According to DFT (PBEsol), Cd_Cu in PdCuSn4 (space group Fmmm) (on 1 of 4 sublattice sites) (remark: doubtful) has a substitution energy E_sub of 0.04 eV.
At the DFT (PBEsol) level, Ti_Ge in A15 niobium-germanium (on 1 of 8 sublattice sites) shows a substitution energy E_sub of 0.73 eV.
At the BEEF-vdW level, Ta_Ca in CaCo5 (space group P6/mmm) (on 1 of 6 sublattice sites) (remark: doubtful: it includes the strain energy of another functional's geometry) shows a substitution energy E_sub of 0.07 eV.
At the DFT (PBEsol) level, Al substituting for Sn in BaAg2SnSe3Te (space group P1) (1 in 4) (remark: doubtful) shows a substitution energy E_sub of -1.09 eV.
According to r2SCAN+SOC, Zr_Sc (14-fold site) in Sc4Pt2NiZn (space group R-3m) (on 1 of 16 sublattice sites) has a substitution energy E_sub of 0.52 eV.
According to r2SCAN meta-GGA, La substituting for Ca (site 1 of 3) in Ca5P8 (space group C2/m) (1 in 10) has a substitution energy E_sub of 0.13 eV.
According to r2SCAN meta-GGA, Co substituting for Pt (site 2 of 4) in TiPt4Ni3Si8 (space group Pm) (1 in 8) has a substitution energy E_sub of 0.80 eV.
According to rev-vdW-DF2, Hg_Ga (site 1 of 3) in InGa3Te3Se (space group P3m1) (on 1 of 12 sublattice sites) (remark: doubtful) has a substitution energy E_sub of 0.99 eV.